Within PBEsol ΔSCF on r2SCAN+rVV10 geometries, a surface Al atom (bonded to 9 Al, and to O and N of the adsorbate; 0.2 Å above the adsorbate-free surface's top heavy atom) beside intact adsorbed NO on clean Al(111) surface (0.91 nm⁻² coverage) (remark: its lab check passed, but had no case like this; at best metastable, as a reacted form is lower) is found to have a BE(Al 2p3/2) relative to the Fermi edge with single-line experimental calibration of 72.91 eV and an EB(Al 2p3/2) − EB(substrate Al 2p3/2) of 0.26 eV.

Within PBEsol ΔSCF on r2SCAN+rVV10 geometries, a surface Al atom (bonded to 5 O; 1.5 Å below the adsorbate-free surface's top heavy atom) beside intact adsorbed dicobalt hexacarbonyl tert-butylacetylene on clean α-Al2O3(0001) (0.73 nm⁻² coverage) (remark: its lab check passed, but had no case like this; its calibration, in a metal, may not carry over; a bond of the surface opens) is found to have an Al 2p3/2 core ionization energy (relative to the vacuum level of the surface with no adsorbate, calibrated using one experimental peak) of 78.57 eV.